First-principles data

[optB86b-vdW on r2SCAN geometries] Ni₃Si (trinickel silicide) in Pm3̄m, #221, Cd interstitial (Cdᵢ) (remark: not checked against measurements; it pushes an atom of Ni off its site): solution energy (against bulk Cd) = 4.81 eV